Simulation summary

According to DFT-r2SCAN, orthorhombic TbDy₂Pd (Pnma) (remark: 4f moments left out) has a net magnetization of 0.15 μ_B/atom.

At the DFT-r2SCAN level, hexagonal TaW₄N₆ (P6₃/mcm) shows a bulk modulus B of 342 GPa.

According to DFT-r2SCAN, tetragonal Ca₅Ni₂Sb(001) (I4/mcm) (no spin) has an E_vac − EF of 3.82 eV.

According to the study of a defect (r²SCAN, against HSE06's band edges), an As(S) center in monoclinic Cu₂CdGeTeS₃ (Cm) has an E_f(defect) at EF = (EV + EC)/2 for the most favorable chemical potentials of 0.89 eV and an E_form (lowest-energy defect site, midgap EF, growth conditions favouring the defect) of 0.89 eV.

At the DFT-PBEsol level, L12 TiCo₃ shows a modulus of rigidity (G) of 114 GPa and a Young modulus of 294 GPa.

According to DFT-PBEsol, orthorhombic Ta₅Au(010) (Cmmm) has a surface energy γ of 2.33 J m⁻².

According to DFT-r2SCAN, the (111) surface of ZrNbN (P4/nmm) has an E_vac − EF of 2.98 eV.

According to DFT-r2SCAN, NaCuTiS3 (Pnma) has an elongation of the equilibrium crystal habit of 1.18, an equilibrium morphology flatness of 1.09, a Wulff area ratio A_{hkl}/A_total for the dominant form of 28 %, a weighted surface energy γ̄ (Wulff shape) of 0.43 J m⁻², an E_f of a 5 nm nanoparticle of -1.181 eV per atom and a sphericity of the Wulff shape of 0.93.

According to DFT-r2SCAN, triclinic Y₂₄Al₇ReO₄₈ (P1) has an atomic volume of 13.2 Å³/atom.

According to DFT-r2SCAN, triclinic Cu₈Zn₇Mo₁₂O₄₈ (P1) (remark: the magnetic order is undecided) has a largest atomic magnetic moment of 0.41 μ_B, a magnetization of 0.02 T, a magnitude of the spin polarization at the Fermi level of 100 % and a ferromagnetic stabilization energy relative to the lowest competing magnetic order of 1 meV per magnetic atom.

At the DFT-r2SCAN level, tetragonal BaPr₂PdO₅ (P4/mbm) shows a calculated density of 7.28 g/cm³ and an energy above the lowest-energy combination of other phases of -36 meV/atom.

At the DFT-PBEsol level, tetragonal AgZn₁₅Sn₁₆Sb₃₂ (P-4) shows a net magnetization of 0.00 μ_B/atom.

At the DFT-HSE06 level, monoclinic Ca₅Ti₂N₆ (C2/c) shows a net magnetization of 0.00 μ_B/atom.

At the the study of adsorption in HSE06 (starting from r²SCAN's structures) level, orthorhombic TiW(010) (Cmmm) shows a CO adsorption energy (HSE06) of -2.853 eV.

At the HSE06, as a correction to r²SCAN+rVV10 level, monoclinic Bi₂In₄S₉(101) (P2₁/m) shows an ionization energy I from DFT-HSE06 of 5.64 eV and a HSE06 electron affinity of the most stable surface of 3.11 eV.

According to DFT-r2SCAN, orthorhombic YWN₂(111) (Pnma) has an E_vac − EF of 3.53 eV.

At the DFT-r2SCAN level, orthorhombic ZrGe(010) (Cmcm) shows a H₂ adsorption energy ΔE_ads in the molecular state from r2SCAN of -0.31 eV.

At the DFT-r2SCAN level, Be32Se31Cl (P-43m) shows a calculated density of 4.18 g/cm³, an energy above the lowest-energy combination of other phases of 42 meV/atom, a cohesive energy per atom of 4.05 eV per atom and an electronic density of states at the Fermi level N(EF) of 0.07 per eV per atom.

At the DFT-r2SCAN level, Sc2Zr3N4 (C2/m) shows a calculated density of 5.87 g/cm³, an energy above the lowest-energy combination of other phases of 58 meV/atom, a cohesive energy per atom of 6.75 eV per atom and an electronic density of states at the Fermi level N(EF) of 0.31 per eV per atom.

At the DFT-HSE06 level, Ag2HgSnSe4 (I-42m) shows a calculated bandgap energy of 0.38 eV.

According to DFT-r2SCAN, PbPo (Fm-3m) has a splitting between the spin-up and spin-down conduction band minima of 0.00 eV, a vertical energy gap from the conduction band edge to the next band up of 0.81 eV, a minimum VB1–VB2 splitting over states near the VBM of 0.63 eV, an effective hole mass mh* along the direction of smallest mass of 0.16 m₀, a maximum eigenvalue of the hole effective-mass tensor of 0.16 m₀ and an energy separation between the VBM and the opposite-spin valence band edge of 0.00 eV.

At the r²SCAN+rVV10 level, BiMg2FeO6 (R3) shows an atomic volume of 11.0 Å³/atom.

According to r²SCAN+rVV10, the (001) surface of SrInBi (Pnma) has a surface energy γ of 0.56 J m⁻².

At the DFT-r2SCAN level, orthorhombic Sc₃P₂S(105) (Immm) shows an E_vac − EF of 3.38 eV.